First-principles data

With HSE06@PBE, we obtain for 2H-SiC (P63mc) (+1% biaxial strain parallel to (11-20)) a calculated electronic band gap of 3.1 eV. In the lab, unstrained SiC (2H, P63mc) shows a band gap of 3.3 eV (indirect).
With PET-OMat-S (machine-learned potential), we obtain for GeSi11C2 (R3m) a lowest Γ-point phonon frequency excluding acoustic modes (imaginary reported as negative) of 57.48 cm⁻¹.
Calculations on SiGe3 (P3m1) (+1.5% biaxial strain parallel to (0001)) with Tersoff (force field) yield a strain energy of 5.764 meV atom⁻¹ and a mean in-plane stress σ_∥ (positive = tensile) of 2.743 GPa.
With PBE, we obtain for InSe (P63/mmc) (remark: doubtful: it includes the strain energy of another functional's geometry) an E_form of -0.4 eV/atom. When InSe (rhombohedral, R3m) is measured, the formation enthalpy is -118 kJ/mol (298 K).
Calculations on W4N3 (I4/mmm) (at 2 GPa) with PBE yield a DOS within ~0.2 eV of E_F of 0.686 states/eV per atom.
With PBE, we obtain for a sheet of Ti3SeS5 (on the lattice of Hf3SeS5) (remark: doubtful) a CBM depth below vacuum of 5.6 eV.
Calculations on rock-salt ZnO (Fm-3m) (+3% shear strain between [110] and [001]) with r2SCAN yield a strain energy of 2.731 meV atom⁻¹ and a shear stress σ_s of 2.840 GPa.
Calculations on WZrC2 (R-3m) with PBEsol yield an average volume per atom of 11 Å³ per atom.
With PET-OMAD-S (machine-learned potential), we obtain for C15 ZrMo2 (+1.6% strain applied along the [110] axis) a strain energy of 1.506 meV atom⁻¹ and a σ (uniaxial, tension positive) of 1.730 GPa.
With SevenNet-l3i5+D3(BJ) (machine-learned potential), we obtain for Sc5InN6 (P2/m) (remark: without LO-TO splitting) an ω_max(Γ) of 659 cm⁻¹.
Calculations on CsAu3O2 (P-3m1) (-2.25% biaxial strain parallel to (10-10)) with GW (G0W0@PBE) yield a calculated electronic band gap of 3.3 eV.
With PBE, we obtain for Cs2Mg3N2Se (P6/mmm) (remark: doubtful: the gap is so narrow that the bands may be inverted) an electron effective mass m* of 0.15 m_e.